DFT results

| compound | case | theory | remark | free-hole-to-acceptor ratio p/NA |
|---|---|---|---|---|
| diamond-cubic Si (Fd-3m) with 3.12% of its atoms replaced by Zn (1.5×10²¹ cm⁻³) | periodic array of neutral dopants, at the undoped r2SCAN lattice, no spin-orbit coupling | LAK on r2SCAN geometries | not checked against measurements | 2 |